{"compound": "alpha-cristobalite SiO₂ (101) surface carrying 4.9 × 10¹⁴ single silanols/cm²", "system": "band of the O-H stretch of hydrogen-bonded OH bonded to Si (one mode per cell) at the reacting site before the step O-HfCl3* + iPrOH → O-HfCl2(OiPr)* + HCl (earlier: HfCl4 binds at O-H and loses Cl as HCl), supercell cross-section 1.6 nm²", "method": "rev-vdW-DF2", "remark": "not checked against measurements", "infrared intensity (per cell, field normal to the surface) [km/mol]": 120}
{"compound": "β-Si₃N₄(0001) surface terminated with 6.0 NH₂ and 6.0 NH per nm²", "system": "band of the skeletal bend at CH bonded to two C (the 2nd highest in wavenumber of 3 such; one mode per cell) at the reacting site after the step N-H* + SiPh(OMe)3 → N-SiPh(OMe)2* + MeOH, supercell cross-section 1.5 nm²", "method": "DFT-PBEsol", "remark": "not checked against measurements; the product may have lower forms", "infrared intensity (per cell, field normal to the surface) [km/mol]": 0.0}
{"compound": "otherwise H-terminated Si(110)", "system": "band of the bend of H bonded to two Si (one mode per cell) at the reacting site after the step SiH2Cl* → SiH* + HCl(g) (at two bonded surface atoms (Ge-SiH2Cl and Ge-H)), supercell cross-section 1.3 nm²", "method": "r²SCAN+rVV10", "remark": "not checked against measurements; the product may have lower forms", "infrared intensity (per cell, field normal to the surface) [km/mol]": 2.3}